Simulation summary

Calculations on the Cl$_{F}$ defect in K$_{5}$H$_{4}$F in Immm (1 out of 5) with HSE06 hybrid DFT yield a computed widest gap near the Fermi level of 4.713 eV and a computed gap between filled and empty levels of 4.713 eV. Calculations on Ba$_{4}$Sr$_{4}$Ge$_{4}$AsSe$_{15}$ in Cm with HSE06 hybrid DFT yield a lattice constant a of 14.23 Å, a lattice constant b of 14.19 Å and a lattice constant c of 9.473 Å. With PBEsol+DMFT, we obtain for InNiO$_{3}$ in R3c a largest lasting moment of a d shell in the paramagnet of 0.711 μB, a largest instantaneous moment of a d shell of 1.410 μB and a mass enhancement of the quasiparticles of 2.859. Calculations on the P$_{Se}$ defect (next to 4 Hg) in Hg$_{2}$ZnSe$_{3}$ in P3m1 (1 out of 12) with SG4 yield a substitution energy of 1.12 eV. Calculations on the TiNbVIr (110) surface in F-43m (8.7 Å thick film) with r2SCAN meta-GGA yield a mean distance to the nearest neighbour of 2.567 Å, a distance between the film's outermost nuclei of 6.897 Å and a shortest distance between two atoms of 2.471 Å. With GGA-PBEsol, we obtain for the (010) surface of Na3HoCl6 in P21/c (3.6 Å film) a surface energy of 0.38 J/m². Calculations on the MgY$_{3}$N (10-10) surface in R-3c (7.9 Å thick film) with BEEF-vdW yield a density of states within about 0.2 eV of the Fermi level of 0.945 states/eV per atom. Calculations on Ti$_{2}$TaAg$_{3}$Al$_{6}$ in I4mm with r²SCAN+rVV10 yield a density of states within about 0.4 eV of the Fermi level of 0.578 states/eV per atom.